DFT results

Within r2SCAN meta-GGA, the (112) surface of HfMoSi (space group Pnma) is found to have a surface energy γ of 2.45 J/m2. A (10-11) slab of Br6HfMg (space group R-3) was studied in r2SCAN+rVV10, where its surface energy γ equals 0.20 J/m2. Within r2SCAN meta-GGA, a (011) slab of Ca23Hf4O32Sn (space group Amm2) is found to have a surface energy γ of 0.74 J/m2. Within r2SCAN meta-GGA, a (0001) slab of K3O8V2Y (space group P-3m1) is found to have a surface energy γ of 0.41 J/m2. A (12-32) slab of Br4Cs6O (space group R-3c) was studied in r2SCAN+rVV10, where its surface energy γ equals 0.24 J/m2. A (150) slab of AgBr3Hg (space group Cmc2_1) was studied in r2SCAN+D4, where its surface energy γ equals 0.20 J/m2. A (010) slab of NTi3Zn (space group Cmcm) was studied in r2SCAN meta-GGA, where its surface energy γ equals 1.94 J/m2. Within r2SCAN meta-GGA, the (001) surface of ZrRhCu (space group Cmcm) is found to have a surface energy γ of 1.90 J/m2. Within r2SCAN+rVV10, the (10-11) surface of Ce2FeRu3 (space group R-3m) is found to have a surface energy γ of 1.91 J/m2. Within r2SCAN+U+rVV10, a (110) slab of Fe2O14P4Sr (space group P-1) is found to have a surface energy γ of 1.23 J/m2. Within r2SCAN meta-GGA, a (10-11) slab of NTi2Zn (space group P6_3/mmc) is found to have a surface energy γ of 2.00 J/m2. The (31-3) surface of IrIn (space group C2/m) was studied in r2SCAN meta-GGA, where its surface energy γ equals 1.39 J/m2. A (70-71) slab of MoW6 (space group R-3) was studied in r2SCAN meta-GGA, where its surface energy γ equals 3.63 J/m2. A (10-14) slab of BiGaO3 (space group R3c) was studied in r2SCAN meta-GGA, where its surface energy γ equals 0.99 J/m2. A (112) slab of Pt5ScSi (space group P4/mmm) was studied in r2SCAN meta-GGA, where its surface energy γ equals 1.89 J/m2. A (111) slab of C2H6N4S2 (space group C2/c) was studied in r2SCAN+rVV10 (remark: may be polar), where its surface energy γ equals 0.50 J/m2. Within r2SCAN meta-GGA, a (011) slab of MnP-type AsV (space group Pnma) is found to have a surface energy γ of 1.41 J/m2. Within r2SCAN meta-GGA, the (110) surface of LiSmW2O8 (space group I-4) is found to have a surface energy γ of 0.79 J/m2. The (110) surface of PaB12 (space group Fm-3m) was studied in r2SCAN+rVV10, where its surface energy γ equals 3.40 J/m2. The (011) surface of AgVOF4 (space group P21/c) was studied in r2SCAN meta-GGA, where its surface energy γ equals 0.23 J/m2. A (331) slab of pyrochlore Cd2O7Ta2 was studied in r2SCAN meta-GGA, where its surface energy γ equals 1.43 J/m2. A (101) slab of Au2O8Sr5 (space group I4/mmm) was studied in r2SCAN meta-GGA, where its surface energy γ equals 0.83 J/m2. A (101) slab of ordered Mg0.4Hg0.2Zn0.4Se (space group C2) was studied in r2SCAN+rVV10, where its surface energy γ equals 0.53 J/m2. The (311) surface of Zr2Ir6B (space group Fm-3m) was studied in r2SCAN meta-GGA, where its surface energy γ equals 2.97 J/m2. Within r2SCAN meta-GGA, a (001) slab of AsMgPt5 (space group P4/mmm) is found to have a surface energy γ of 1.16 J/m2. Within r2SCAN+rVV10, a (130) slab of HgSe4Tb6 (space group Cmcm) is found to have a surface energy γ of 0.90 J/m2. Within r2SCAN meta-GGA, a (011) slab of AsCZr3 (space group Cmcm) is found to have a surface energy γ of 1.87 J/m2. Within r2SCAN meta-GGA, the (1-10) surface of RuSi4P4 (space group P1) (remark: may be polar) is found to have a surface energy γ of 1.47 J/m2. A (013) slab of As4Au2Ba (space group Fddd) was studied in r2SCAN+rVV10, where its surface energy γ equals 0.67 J/m2. Within r2SCAN meta-GGA, a (001) slab of As8B16P7Sb (space group I-4) (remark: may be polar) is found to have a surface energy γ of 1.69 J/m2. The (010) surface of Rb2TiO3 (space group Cmce) was studied in r2SCAN+rVV10, where its surface energy γ equals 0.29 J/m2. A (001) slab of F32Hg7MnRb16 (space group P4/mmm) was studied in r2SCAN meta-GGA, where its surface energy γ equals 0.22 J/m2.